{"formula": "Ga9Ni2Sr", "sg": "P6/mmm, no. 191", "xc": "r2SCAN", "electronic DOS at the Fermi energy [per eV per atom]": 0.34}
{"formula": "B3N3H3F3", "sg": "R-3c, no. 167", "xc": "r²SCAN+rVV10", "minimum N–H interatomic distance [Å]": 1.01, "minimum B–F interatomic distance [Å]": 1.35}
{"formula": "orthorhombic W3Y2O12", "xc": "r2SCAN", "principal component of the electric field gradient at the yttrium site [×10²¹ V/m²]": 1.93, "ηQ(Y)": 0.29}
{"formula": "Al2Ag5Sr", "sg": "Immm, no. 71", "xc": "r2SCAN", "bulk elastic modulus [GPa]": 67}
{"formula": "AuPd9Sc2", "sg": "P4/mmm, no. 123", "xc": "r2SCAN", "R(450 nm) [%]": 61, "R(550 nm) [%]": 58, "R(633 nm) [%]": 48, "R(650 nm) [%]": 47}
{"formula": "ZnLa2Se4", "sg": "P2_1/m, no. 11", "xc": "r²SCAN+rVV10 shifted to the HSE06 gap", "nb(589 nm)": 3.01, "RI (589 nm, ⊥ bc plane)": 3.08, "RI at 589 nm (along c)": 3.13}
{"formula": "Cd2Ba2P3", "sg": "C2/m, no. 12", "xc": "r²SCAN+rVV10", "formation enthalpy [eV/atom]": -0.91}
{"formula": "NiFe(PO4)2", "sg": "P21/m", "xc": "HSE06", "calculated minimum direct energy gap [eV]": 1.47}